DFT results

FeB-type HfB | r2SCAN+rVV10 | volume: 12.8 Å³ per atom
Ge/SiGe (40.625% Ge) heterojunction, (110) orientation, at the in-plane lattice constant of Si₀.₁₅₆₂₅Ge₀.₈₄₃₇₅ | HSE06 + SOC | electron barrier from the first layer into the second: -0.190 eV | hole barrier from the first layer into the second: 0.435 eV | computed first layer's gap: 0.672 eV | computed second layer's gap: 0.916 eV